First-principles data

| compound | space group | system | method | remark | result |
|---|---|---|---|---|---|
| ZrW2MoN4 | P3m1 | +3% axial strain in the [11-20] direction | WC | - | density of states within about 0.2 eV of the Fermi level 0.394 states/eV per atom |
| RhCuAl4 | P4/mmm | at 12 GPa | SCAN | - | density of states within about 0.2 eV of the Fermi level 0.403 states/eV per atom |
| AgBi2 | R-3m | - | AM05 | - | density of states within about 0.2 eV of the Fermi level 0.461 states/eV per atom; Drude plasma energy (mean over directions) 8.341 eV; Drude plasma energy (in the basal plane) 9.026 eV; Drude plasma energy (along c) 6.766 eV; resistivity times mean free path, ρλ (mean over directions) 8.757 10⁻¹⁶ Ω m²; resistivity times mean free path, ρλ (in the basal plane) 7.680 10⁻¹⁶ Ω m² |
| CrFeCo2N4 | Cm | -1% isotropic strain within the (001) plane | DFT (PBEsol) | - | density of states within about 0.2 eV of the Fermi level 0.705 states/eV per atom; energy relative to the unstrained cell 1.518 meV/atom; mean in-plane stress, positive in tension -2.437 GPa |
| HfSnSe2Te2 | - | sheet, +1.5% in-plane biaxial strain | r2SCAN meta-GGA | - | density of states within about 0.2 eV of the Fermi level 0.249 states/eV per atom |
| Ni4PdCuSn2 | R-3m | - | r2SCAN meta-GGA | - | density of states within about 0.2 eV of the Fermi level 0.574 states/eV per atom |
| AlBP2 | P-3m1 | at 4 gigapascals | PBE+D3(BJ) | - | density of states within about 0.2 eV of the Fermi level 0.286 states/eV per atom |
| zincblende InBi | - | -2.4% isotropic strain within the (110) plane | r2SCAN meta-GGA | doubtful | density of states within about 0.2 eV of the Fermi level 0.066 states/eV per atom |